- Mg2InSbN4 (Pmn2_1): DFT (r2SCAN) unit cell dimension a 6.832 Å, b-axis lattice constant 5.943 Å, cell length c 5.487 Å
- In4Al4As3Sb5 (Fmm2), neutral As-on-Al antisite (next to 2 As and 2 Sb), relative to the pure elements, supercell of 32 atoms: DFT-PBEsol energy of formation 1.58 eV
- BaAg3Te3 (R-3), I substituting for Te, 1 out of 12: DFT-PBEsol substitution energy E_sub -1.06 eV
- Ru3Ir2Co5 (P3m1), Fe substituting for Co (site 1 of 5), 20% Fe: DFT-PBEsol N(E) within ~0.4 eV of EF 1.123 states/eV per atom, spin polarization near the Fermi level -15.20 %, largest on-site spin moment 2.600 μ_B